Within optB88-vdW, a phosphorus dopant on a carbon site in orthorhombic ditungsten carbide (W2C) (Pbcn, orthorhombic) (12.5% P-doped) is found to have an average DOS within approximately ±0.4 eV of the Fermi level of 0.529 states/eV per atom. tetragonal Ti2PdCu2 (P4/nmm, tetragonal) was studied in r2SCAN+D3(BJ), where its average DOS within approximately ±0.4 eV of the Fermi level equals 0.507 states/eV per atom. Within r2SCAN, neutral hydrogen at an interstitial site in rhombohedral Pd3Se8 (R-3, rhombohedral) (calculated in a cell of 44 atoms) is found to have an average DOS within approximately ±0.4 eV of the Fermi level of 0.539 states/eV per atom. A germanium dopant on an iron site in L10 NiFe (P4/mmm, tetragonal) (1/16 substitution) was studied in PBEsol, where its average DOS within approximately ±0.4 eV of the Fermi level equals 0.796 states/eV per atom, its spin polarization around the Fermi energy equals -28.87 %, its total magnetic moment per cell equals 47.42 μ_B and its largest on-site spin moment equals 2.598 μ_B.